BeCdSe2 [Pmn2_1] by evGW0@r2SCAN → calculated smallest valence-to-conduction band gap at the same k-point 2.829 eV
In3AsSb2 [P-3m1] by OFR2 → volume 25.8 A^3/atom
ZrV3In2C2 [P3m1] by PBEsol → bulk elastic modulus 147 GPa
Ba2La2AsP [Imma] by HSE06 → enthalpy of formation -0.95 eV atom⁻¹
CrSbF6 [R-3], applied [1-100]–[0001] shear of +1.5% by AM05+U → largest on-site spin moment 2.909 μB
V2AlO [P6_3/mmc] by PBEsol → single-crystal elastic constant C33 405.0 GPa, single-crystal elastic constant C44 147.6 GPa, Voigt-Reuss-Hill Poisson ratio ν_VRH 0.268, longitudinal sound velocity vl (polycrystalline) 8.081 km s⁻¹, speed of sound (shear waves, polycrystal) 4.553 km s⁻¹, Debye temperature from elastic wave velocities 674.9 K
Cd3Zn3S4Se2 [P3m1] by MACE-MPA-0 (machine-learned potential) → single-crystal elastic constant C44 16.48 GPa, Voigt-Reuss-Hill Poisson ratio ν_VRH 0.336, longitudinal sound velocity vl (polycrystalline) 4.176 km s⁻¹, speed of sound (shear waves, polycrystal) 2.075 km s⁻¹, Debye temperature from elastic wave velocities 239.0 K
SrCa3Mg6Ga2 [R3m] by r²SCAN (remark: without LO-TO splitting) → top zone-centre optical mode 303 cm-1
InGaS2Se [Cm] by r2SCAN+D3(BJ) → volume 24.5 A^3/atom
Zn3S2Te [P3m1], (0001)-plane biaxial strain: -1.5% by PBEsol → volume 21.5 A^3/atom
molybdenum ditelluride (MoTe2) [P-6m2] by PBEsol+DMFT → maximum dynamically screened moment of a d shell in the paramagnetic state 0.000 μB, largest unscreened (instantaneous) d-shell local moment 1.785 μB
GeSi2 [P-3m1], under 0.5 GPa by ωB97X → calculated VBM–CBM gap 5.29 eV